Calculated properties

Q: What does r2SCAN+rVV10 give for C10H14Cu2I2N4Se2 (P2_1/c, #14)?
A: The electron occupation of the 3d subshell per copper atom is 9.8, the centroid of the occupied Cu 3d PDOS (E_VBM = 0) is -1.21 eV, the electron occupation of the 2p subshell per carbon atom is 2.6, the centroid of the occupied C 2p PDOS (E_VBM = 0) is -6.80 eV, the electron occupation of the 2p subshell per nitrogen atom is 2.6 and the centroid of the occupied N 2p PDOS (E_VBM = 0) is -6.89 eV.

Task: estimate the r2SCAN+rVV10 shifted to the HSE06 gap result for RuTlCl6 (R-3m, #166).
Answer: ordinary-ray index of refraction at a wavelength of 589 nm 3.17 and nc(589 nm) 2.95

Q: What does r²SCAN give for Ti2Te (C2/m, #12)?
A: The elastic stiffness constant C11 is 140 GPa, the elastic stiffness constant C12 is 42.1 GPa, the elastic stiffness constant C13 is 40.7 GPa, the elastic stiffness constant C22 is 108 GPa, the elastic stiffness constant C23 is 42.7 GPa and the elastic stiffness constant C33 is 134 GPa.

Q: What does r²SCAN give for Zn2GeF6 (P-31m, #162)?
A: The K0 is 86 GPa.

Q: What does r2SCAN+rVV10 shifted to the HSE06 gap give for Ca2GeS4 (Fddd, #70)?
A: The a-axis refractive index at 589 nm is 2.25, the refractive index along the b axis at 589 nm is 2.27 and the nc(589 nm) is 2.20.

Task: estimate the HSE06 result for Tl3K6Cl14 (P3, #143).
Answer: largest absolute integrated magnetization in any Tl atomic sphere 0.23 μB and largest absolute integrated magnetization in any Cl atomic sphere 0.14 μB

Task: estimate the r2SCAN+rVV10 result for RbTcH2Br8 (C2/m).
Answer: saturation magnetisation μ_0M_s 0.070 T and spin polarization at EF 72 %

Q: What does r²SCAN give for Ti4GeSiC2 (P-6m2, #187)?
A: The interband contribution to ε2 at 3 eV is 15 and the interband contribution to ε2 at 5 eV is 12.